DFT results

| compound | case | theory | lowest germanium–carboxyl oxygen Wiberg bond order | largest Wiberg index of the Ge–O bonds to carboxyl donor atoms | Ge–OH2 Wiberg bond index |
|---|---|---|---|---|---|
| aqueous [Ge(C2O4)2(H2O)2] complex | octahedral, singlet, ligand bound by 4 carboxyl O; ligand, in any protonation state: oxalate | ωB97M-V/SMD//B3LYP-D4 with no outer waters | 0.53 | 0.56 | 0.43 |